formula  space group  system  theory  result
TaLaBa₂O₆  C2/m  -3% biaxial strain in the (001) plane  PET-OMAD-S (machine-learned potential)  volume 15.7 Å³ per atom
Rh₄TaMg₃  R3̄m  -  DFT (PBEsol)  phonon-limited resistivity at 300 K 9.7 μΩ cm